First-principles data

compound, space group, experiment, theory, remark, net spin moment [μ_B/atom]
TlYCl2F2, P4/mmm, -, r2SCAN, -, 0.00
NaAsTeO6, P312, -, r2SCAN, -, 0.00
Rb2AgFeCl6, I4/m, -, r2SCAN+rVV10, -, 0.00
KMnS2, "I-42d, #122", -, PBE, -, 0.00
YBS3, "P2_1, #4", -, r2SCANh, -, 0.00
Eu3SiO5, I4/mcm, Eu3SiO5 (P4/ncc): saturation moment per atom = 2.23 μB (0 K), PBE, -, 2.33
Pd3Cu, "Fm-3m, #225", -, PBE, -, 0.00
NiRhF7, P-1, -, r2SCAN+U, -, 0.44
2H-CuAlO2, P63/mmc, -, r2SCAN, -, 0.00
SrCdGe, "P6_3/mmc, #194", -, r2SCAN, -, 0.00
Sr5Fe2MoO12, R3, -, r2SCAN+U, the magnetic order is undecided, 0.40
WPt2Zn, "P4/mmm, #123", -, r2SCAN, -, 0.00
sodium tetrahydridoborate, "Ama2, #40", -, PBE, -, 0.00
BaHPO4·H2O, "P1, #1", -, r2SCAN+rVV10, -, 0.00
Li3Fe5O9, P21, -, r2SCAN, -, 0.00
LaBiIrO6, P3, -, r2SCAN, -, 0.00